[PET-OMat-S (machine-learned potential)] ScHfCoZn (1 1 0) (P4mm), 4.5 Å slab: specific surface energy = 1.31 J m-2
[DFT-LDA] rock-salt SnAs (Fm-3m), (110) surface, 12.1 Å film (remark: doubtful: it includes the strain energy of another functional's geometry): specific surface energy = 0.73 J m-2
[vdW-DF2] RhPd8 (1 1 0) (I4/mmm), 5.8 Å slab (remark: doubtful: it includes the strain energy of another functional's geometry): specific surface energy = 1.05 J m-2
[PET-OMAD-S (machine-learned potential)] La2Pd2SiAs (P-6m2), (11-20) surface, 6.4 Å film: specific surface energy = 1.18 J m-2
[r²SCAN+rVV10] Pb4SnS5 (C2/m), (010) surface, 6.2 Å film: specific surface energy = 0.70 J m-2
[PET-MAD-S 1.6 (machine-learned potential)] RbKMgH4 (1 0 0) (I4mm), 4.1 Å slab: specific surface energy = 0.36 J m-2
[DFT (PBEsol)] Sc2AgGa2 (0 1 0) (C2/m), 4.2 Å slab: specific surface energy = 1.49 J m-2
[BEEF-vdW] CoCuSn6 (10-10) (R-3), 7.0 Å slab (remark: doubtful: it includes the strain energy of another functional's geometry): specific surface energy = 0.29 J m-2
[DFT-LDA] NH4At (P-43m), (110) surface, 12.3 Å film (remark: doubtful: it includes the strain energy of another functional's geometry): specific surface energy = 0.21 J m-2
[r2SCAN meta-GGA] Ti4Nb2Mo (0 0 1) (P-1), 6.0 Å slab: specific surface energy = 2.26 J m-2
[HSE06 hybrid DFT] BaMgAuZn (11-20) (R3m), 9.4 Å slab (remark: doubtful: it includes the strain energy of another functional's geometry): specific surface energy = 0.66 J m-2
[r2SCAN meta-GGA] Rb3Mn2Br7 (1 0 0) (I4/mmm), 7.9 Å slab (remark: not the ground state): specific surface energy = 0.18 J m-2
[PET-MAD-S 1.6 (machine-learned potential)] PdCuGa (1 0 0) (I4mm), 6.2 Å slab: specific surface energy = 1.54 J m-2
[DFT (PBEsol)] TaNb4Ga3 (1 0 1) (I4/mcm), 4.5 Å slab: specific surface energy = 2.23 J m-2
[DFT-LDA] IrAsTe (0 0 1) (P2_1/c), 12.4 Å slab (remark: doubtful: it includes the strain energy of another functional's geometry): specific surface energy = 1.25 J m-2
[r²SCAN+D3(BJ)] Cu2SnP2 (P-3m1), (10-11) surface, 8.8 Å film: specific surface energy = 0.81 J m-2
[HSE06 hybrid DFT] Ag3Cu2 (1 1 0) (P4mm), 6.1 Å slab (remark: doubtful: it includes the strain energy of another functional's geometry): specific surface energy = 0.97 J m-2
[WC] CdZn2O3 (1 0 0) (I-4m2), 8.3 Å slab (remark: doubtful: it includes the strain energy of another functional's geometry): specific surface energy = 1.15 J m-2
[HISS] Pd3Al (1 0 1) (I4/mcm), 6.7 Å slab (remark: doubtful: it includes the strain energy of another functional's geometry): specific surface energy = 1.42 J m-2
[vdW-DF-cx] MoReS2Te2 (1 1 0) (Imm2), 15.0 Å slab (remark: doubtful: it includes the strain energy of another functional's geometry): specific surface energy = 0.74 J m-2
[TM] In2AuCoSb2 (11-20) (R-3m), 8.9 Å slab (remark: doubtful: it includes the strain energy of another functional's geometry): specific surface energy = 0.91 J m-2
[HISS] TlInF3 (0 1 0) (C2/m), 6.5 Å slab (remark: doubtful: it includes the strain energy of another functional's geometry): specific surface energy = 0.26 J m-2
[PBEsol+U] Ba2CaMoO6 (0 1 0) (C2/m), 11.7 Å slab (remark: doubtful: it includes the strain energy of another functional's geometry): specific surface energy = 0.95 J m-2
[PET-OMAD-S (machine-learned potential)] CaYCu2Ge2 (11-20) (P-3m1), 4.2 Å slab: specific surface energy = 1.23 J m-2
[DFT (PBEsol)] BaZn2Al5 (0 1 0) (Immm), 11.0 Å slab: specific surface energy = 0.94 J m-2
[r2SCAN meta-GGA] CoAg3Cu2 (1 0 0) (C2/m), 12.3 Å slab: specific surface energy = 1.30 J m-2
[r2SCAN meta-GGA] CrRh2 (0 0 1) (I4/mmm), 11.0 Å slab: specific surface energy = 2.11 J m-2
[r2SCAN meta-GGA] Y4Ge2N (0 0 1) (I4/mmm), 15.1 Å slab: specific surface energy = 0.87 J m-2
[r²SCAN+rVV10] BaCaZnP2 (1 0 0) (Cmc2_1), 4.2 Å slab: specific surface energy = 0.89 J m-2
[r2SCAN meta-GGA] GaAlN2 (Pca21), (100) surface, 10.9 Å film: specific surface energy = 2.15 J m-2
[DFT-LDA] CaMgZn2Al (1 0 0) (I-4m2), 10.5 Å slab (remark: doubtful: it includes the strain energy of another functional's geometry): specific surface energy = 1.02 J m-2
[r2SCAN meta-GGA] Sr6PtBi2 (10-10) (P-62m), 7.6 Å slab: specific surface energy = 0.46 J m-2